Computed values

uncovered (111) face of iridium, surface Ir atom (bonded to 9 Ir, and to Si of the adsorbate; 0.1 Å above the adsorbate-free surface's top heavy atom) beside reacted SiMeCl3 (split into CH3Cl2Si (on Ir) and Cl (on Ir)), θ = 0.98 nm⁻²
functional: PBEsol ΔSCF on r2SCAN+rVV10 geometries
remark: its lab check passed, but had no case like this; other products may be lower
Ir 4f7/2 core-level binding energy relative to EF (calibrated against one experimental peak): 60.51 eV
EB(Ir 4f7/2) − EB(substrate Ir 4f7/2): -0.30 eV